CuFeV4O12 (space group C2) | hybrid DFT (HSE06) | calculated band-gap energy: 1.11 eV
AgRb₃S₂ (space group R3̄c, rhombohedral) | r2SCAN+rVV10 | Rb 4p orbital occupancy per atom: 6.0 | VBM-referenced center of mass of the occupied Rb 4p partial DOS: -10.53 eV | Ag 4d orbital occupancy per atom: 9.8 | VBM-referenced center of mass of the occupied Ag 4d partial DOS: -3.35 eV | S 3p orbital occupancy per atom: 5.3 | VBM-referenced center of mass of the occupied S 3p partial DOS: -0.80 eV
C24H16Mo3N4O9 (space group C2) | r2SCAN+rVV10 | atomic volume: 11.4 Å3/atom
Na2PuS3 (space group C2/m) | DFT (r2SCAN) | effective electron mass at 9° to the a direction: 5.2 m0 | effective electron mass in the b direction: 24 m0 | me* at 9° from the ab-plane normal: 35 m0
CrNaCl₄ (space group C2/c, monoclinic) | r2SCAN+U+rVV10 | Cr 3d orbital occupancy per atom: 4.4 | VBM-referenced center of mass of the occupied Cr 3d partial DOS: -2.26 eV | Cl 3p orbital occupancy per atom: 5.5 | VBM-referenced center of mass of the occupied Cl 3p partial DOS: -1.99 eV
CaKRb₃Cl₆ (space group R3̄c, rhombohedral) | r2SCAN+rVV10 | valence-band separation Ev1 − Ev2: 0.00 eV
RhSr₃TlO₆ (space group R3̄c, rhombohedral) | DFT (r2SCAN) | in-plane electron effective mass m*ab: 0.62 m0 | electron mass parallel to the c-axis: 0.55 m0
AcPaNi2Si2 (space group P-3m1) | DFT (r2SCAN) | atomic volume: 19.8 Å3/atom
Mo₆EuS₈ (space group R3̄, rhombohedral) | DFT (r2SCAN) | orbital-resolved DOS at EF for Eu 5d (eV⁻¹ per Eu atom): 0.13 | orbital-resolved DOS at EF for Eu 4f (eV⁻¹ per Eu atom): 3.08 | orbital-resolved DOS at EF for Mo 4d (eV⁻¹ per Mo atom): 0.85 | orbital-resolved DOS at EF for S 3p (eV⁻¹ per S atom): 0.27
Al₁₂GaZn₆ (space group R3̄, rhombohedral) | DFT (r2SCAN) | minimum Zn–Al interatomic distance: 2.77 Å | minimum Al–Al interatomic distance: 2.79 Å | minimum Ga–Al interatomic distance: 2.81 Å
Rb2ZnP2Se6 (space group P-1) | r2SCAN+rVV10 | Rb 4p orbital occupancy per atom: 6.0 | VBM-referenced center of mass of the occupied Rb 4p partial DOS: -10.43 eV | Zn 3d orbital occupancy per atom: 10 | VBM-referenced center of mass of the occupied Zn 3d partial DOS: -6.48 eV | P 3p orbital occupancy per atom: 3.0 | Se 4p orbital occupancy per atom: 4.7
Ni₉VSb₂ (space group P4/mmm, tetragonal) | DFT (r2SCAN) (remark: metallic, and in good metals electrons carry most of the heat) | bulk modulus divided by modulus of rigidity: 2.41 | speed of sound (longitudinal): 5.69 km/s | shear-wave speed cs: 2.94 km/s | Debye-averaged speed of sound: 3.29 km/s | TD: 427 K | theoretical minimum κL: 1.2 W/mK
CaLa3Ru (space group Pmmm) | DFT (r2SCAN) | Fermi-level density of states: 1.08 per eV per atom
GaCuNiMn (space group F4̄3m, cubic) | DFT (r2SCAN) | net magnetic moment μ: 0.95 Bohr magnetons per atom
V₂BaF₈ (space group C2/m, monoclinic) | r2SCAN+U | electron effective mass m*: 36.00 m0
La5BiSe4 (space group Immm) | r2SCAN+rVV10 | bare intraband plasma frequency ħω_p: 4.20 eV | lowest principal unscreened plasma frequency: 3.38 eV | lowest-energy plasmon: 11.02 eV | solar-weighted absorptance of an optically thick sample: 54 % | visible transmittance T_vis at a film thickness of 10 nm: 62 % | width of the hyperbolic region: 0.00 eV